DFT results

Within DFT (PBEsol), antipolar orthorhombic (Pbca) ZrO2 with Ca on 6.25% of the cation sites and compensating vacancies on 3.12% of the O sites (clamped to the polar phase's (111) plane at +2% biaxial strain, in its own lowest orientation, one quasi-random Zr30Ca2O62 cell) (remark: not checked against measurements) is found to have a shortest edge length of the pseudo-cubic unit cell of 5.088 Å, an intermediate pseudocubic lattice constant of 5.148 Å and a max(a<sub>pc</sub>, b<sub>pc</sub>, c<sub>pc</sub>) of 5.278 Å. Hf<sub>0.5</sub>Zr<sub>0.5</sub>O<sub>2</sub> in the tetragonal P42/nmc structure with Al replacing 3.12% of the cations and H replacing 1.56% of the anions (stress-free, one quasi-random Zr16Hf15AlO63H cell) was studied in DFT-LDA (remark: not checked against measurements), where its shortest edge length of the pseudo-cubic unit cell equals 5.008 Å, its intermediate pseudocubic lattice constant equals 5.010 Å and its max(a<sub>pc</sub>, b<sub>pc</sub>, c<sub>pc</sub>) equals 5.090 Å. antipolar orthorhombic (Pbca) Hf0.5Zr0.5O2 with Ga on 12.5% of the cation sites and compensating vacancies on 3.12% of the O sites (clamped to the polar phase's (111) plane at +2% biaxial strain, in its own lowest orientation, one quasi-random Hf14Zr14Ga4O62 cell) was studied in r2SCAN meta-GGA (remark: not checked against measurements), where its shortest edge length of the pseudo-cubic unit cell equals 5.052 Å, its intermediate pseudocubic lattice constant equals 5.105 Å and its max(a<sub>pc</sub>, b<sub>pc</sub>, c<sub>pc</sub>) equals 5.281 Å. Within r2SCAN meta-GGA, antipolar orthorhombic Pbca Hf<sub>0.5</sub>Zr<sub>0.5</sub>O<sub>2</sub> with cation fractions of 6.25% scandium and 3.12% tungsten (stress-free, one quasi-random Zr15Hf14Sc2WO64 cell) (remark: not checked against measurements) is found to have a shortest edge length of the pseudo-cubic unit cell of 5.016 Å, an intermediate pseudocubic lattice constant of 5.075 Å and a max(a<sub>pc</sub>, b<sub>pc</sub>, c<sub>pc</sub>) of 5.240 Å. m-phase HfO<sub>2</sub> (P21/c) containing yttrium at 6.25% and molybdenum at 3.12% of all cations (stress-free, one quasi-random Hf29Y2MoO64 cell) was studied in HSE06 hybrid DFT (remark: not checked against measurements), where its shortest edge length of the pseudo-cubic unit cell equals 5.140 Å, its intermediate pseudocubic lattice constant equals 5.183 Å and its max(a<sub>pc</sub>, b<sub>pc</sub>, c<sub>pc</sub>) equals 5.321 Å. cerium-doped HfO<sub>2</sub>, antipolar orthorhombic phase (Pbca), dopant concentration 12.5% of cation sites (clamped to the polar phase's (001) plane at +2% biaxial strain, in its own lowest orientation, one quasi-random Hf28Ce4O64 cell) was studied in r2SCAN+rVV10 (remark: not checked against measurements), where its shortest edge length of the pseudo-cubic unit cell equals 4.972 Å, its intermediate pseudocubic lattice constant equals 5.174 Å and its max(a<sub>pc</sub>, b<sub>pc</sub>, c<sub>pc</sub>) equals 5.378 Å. Within r2SCAN+rVV10, non-polar orthorhombic (Pbcn) HfO2 with Mg on 3.12% of the cation sites and Mo on 3.12% of the cation sites (stress-free, one quasi-random Hf30MgMoO64 cell) (remark: not checked against measurements) is found to have a shortest edge length of the pseudo-cubic unit cell of 4.890 Å, an intermediate pseudocubic lattice constant of 5.194 Å and a max(a<sub>pc</sub>, b<sub>pc</sub>, c<sub>pc</sub>) of 5.708 Å. antipolar orthorhombic (Pbca) HfO2 with Gd on 12.5% of the cation sites, Si on 6.25% of the cation sites and compensating vacancies on 3.12% of the O sites (stress-free, one quasi-random Hf26Gd4Si2O62 cell) was studied in r2SCAN+rVV10 (remark: not checked against measurements), where its shortest edge length of the pseudo-cubic unit cell equals 5.035 Å, its intermediate pseudocubic lattice constant equals 5.064 Å and its max(a<sub>pc</sub>, b<sub>pc</sub>, c<sub>pc</sub>) equals 5.272 Å. Within DFT (PBEsol), vacancy-compensated P21/c ZrO<sub>2</sub> with 12.5 cation% Al and 3.12% of the O sites empty (dopants filling adjacent cation layers in sequence, layer normal along c of the polar phase) (stress-free, Zr28Al4O62 cell) (remark: not checked against measurements; the monoclinic phase is strongly distorted) is found to have a shortest edge length of the pseudo-cubic unit cell of 5.104 Å, an intermediate pseudocubic lattice constant of 5.134 Å and a max(a<sub>pc</sub>, b<sub>pc</sub>, c<sub>pc</sub>) of 5.315 Å. Nd-doped monoclinic HfO<sub>2</sub> (P21/c) with Nd on 6.25% of cation sites and charge-compensating vacancies on 1.56% of O sites (clamped to the polar phase's (001) plane at 0% biaxial strain, in its own lowest orientation, one quasi-random Hf30Nd2O63 cell) was studied in r2SCAN meta-GGA (remark: not checked against measurements), where its shortest edge length of the pseudo-cubic unit cell equals 5.054 Å, its intermediate pseudocubic lattice constant equals 5.275 Å and its max(a<sub>pc</sub>, b<sub>pc</sub>, c<sub>pc</sub>) equals 5.297 Å. Within r2SCAN meta-GGA, antipolar ZrO<sub>2</sub>, orthorhombic, SG 61 (Pbca) (clamped to the polar phase's (011) plane at -1% biaxial strain, in its own lowest orientation) (remark: not checked against measurements) is found to have a shortest edge length of the pseudo-cubic unit cell of 5.046 Å, an intermediate pseudocubic lattice constant of 5.093 Å and a max(a<sub>pc</sub>, b<sub>pc</sub>, c<sub>pc</sub>) of 5.233 Å. Within r2SCAN+rVV10, polar orthorhombic (Pca21) ZrO<sub>2</sub> with Zn on 3.12% of the cation sites and compensating vacancies on 1.56% of the O sites (clamped to the polar phase's (001) plane at 0% biaxial strain, in its own lowest orientation, one quasi-random Zr31ZnO63 cell) (remark: not checked against measurements) is found to have a shortest edge length of the pseudo-cubic unit cell of 5.058 Å, an intermediate pseudocubic lattice constant of 5.095 Å and a max(a<sub>pc</sub>, b<sub>pc</sub>, c<sub>pc</sub>) of 5.264 Å. polar orthorhombic (Pca21) Hf<sub>0.5</sub>Zr<sub>0.5</sub>O<sub>2</sub> with Ba on 6.25% of the cation sites and compensating vacancies on 3.12% of the O sites (clamped to the polar phase's (111) plane at -2% biaxial strain, in its own lowest orientation, one quasi-random Hf15Zr15Ba2O62 cell) was studied in r2SCAN+rVV10 (remark: not checked against measurements), where its shortest edge length of the pseudo-cubic unit cell equals 4.997 Å, its intermediate pseudocubic lattice constant equals 5.084 Å and its max(a<sub>pc</sub>, b<sub>pc</sub>, c<sub>pc</sub>) equals 5.257 Å. Within r2SCAN meta-GGA, the antipolar Pbca phase of ZrO<sub>2</sub> with 3.12% cation-site Al and 1.56% anion-site Cl substitution (stress-free, one quasi-random Zr31AlO63Cl cell) (remark: not checked against measurements) is found to have a shortest edge length of the pseudo-cubic unit cell of 5.044 Å, an intermediate pseudocubic lattice constant of 5.106 Å and a max(a<sub>pc</sub>, b<sub>pc</sub>, c<sub>pc</sub>) of 5.282 Å. m-phase ZrO<sub>2</sub> (P21/c) containing strontium at 6.25% and tantalum at 12.5% of all cations (stress-free, one quasi-random Zr26Ta4Sr2O64 cell) was studied in r2SCAN meta-GGA (remark: not checked against measurements), where its shortest edge length of the pseudo-cubic unit cell equals 5.170 Å, its intermediate pseudocubic lattice constant equals 5.235 Å and its max(a<sub>pc</sub>, b<sub>pc</sub>, c<sub>pc</sub>) equals 5.328 Å. polar orthorhombic (Pca21) HfO<sub>2</sub> with Lu on 6.25% of the cation sites and compensating vacancies on 1.56% of the O sites (clamped to the polar phase's (111) plane at -2% biaxial strain, in its own lowest orientation, one quasi-random Hf30Lu2O63 cell) was studied in DFT-LDA (remark: not checked against measurements), where its shortest edge length of the pseudo-cubic unit cell equals 4.961 Å, its intermediate pseudocubic lattice constant equals 4.991 Å and its max(a<sub>pc</sub>, b<sub>pc</sub>, c<sub>pc</sub>) equals 5.141 Å.